{"formula": "Hf3TiC2N2", "sg": "P4mm", "xc": "DFT (r2SCAN)", "volume [Å³/atom]": 11.6}